Computed values

1. •N≡Ga3 center near the interface of Si3N4 on GaN(1-100), within GaN, 1.1 Å from interface no. 2: HSE06 (remark: one site in one model; shallow levels aren't counted) preferred charge state in the p-type limit (Fermi level at the GaN VBM) 0.00 e, stable charge state for the Fermi level at the GaN conduction band minimum -1 e
2. H-decorated V_N near the interface between Al2SiO5 and GaN(0001), 0.8 Å deep in GaN, interface 2, N-face (000-1) GaN/Al2SiO5: HISS (remark: one site in one model; shallow levels aren't counted; the passivant doesn't stay bonded at the defect; includes a wider rearrangement of the stack; its depth differs with its charge) preferred charge state in the p-type limit (Fermi level at the GaN VBM) 4 e, stable charge state for the Fermi level at the GaN conduction band minimum 0.00 e
3. V_N carrying 2 extra H atoms near the Al2O3/GaN(0001) heterointerface, 1.5 Å deep in GaN, interface 1, Ga-face (0001) GaN/Al2O3: r2SCAN (remark: one site in one model; shallow levels aren't counted; the passivant doesn't stay bonded at the defect; the defect moves or rebonds away from this site; includes a wider rearrangement of the stack; its depth differs with its charge) preferred charge state in the p-type limit (Fermi level at the GaN VBM) 5 e, stable charge state for the Fermi level at the GaN conduction band minimum -1 e
4. an N vacancy with added H near the interface of SiO2 on the polar faces of GaN, 3.9 Å into the GaN from interface 1, the Ga face, (0001), of GaN against SiO2: TASK (remark: one site in one model; shallow levels aren't counted; the passivant doesn't stay bonded at the defect) preferred charge state in the p-type limit (Fermi level at the GaN VBM) 2 e, stable charge state for the Fermi level at the GaN conduction band minimum 0.00 e
5. nitrogen vacancy (V_N) in the vicinity of the HfO2/GaN(0001) interface, GaN (0001) Ga-face against HfO2, interface 1, 4.1 Å into GaN, site bonded to 4 Ga: TASK (remark: one site in one model; shallow levels aren't counted) preferred charge state in the p-type limit (Fermi level at the GaN VBM) 3 e, stable charge state for the Fermi level at the GaN conduction band minimum -1 e
6. missing nitrogen atom near the interface of Al0.5Ga0.5N coherently grown on GaN(0001), 6.0 Å deep in Al0.5Ga0.5N, from interface 1 (Ga-polar (0001) GaN against Al0.5Ga0.5N), coordinated by 2 Al and 2 Ga: HSE06 (remark: one site in one model; shallow levels aren't counted) preferred charge state in the p-type limit (Fermi level at the GaN VBM) 3 e, stable charge state for the Fermi level at the GaN conduction band minimum 1 e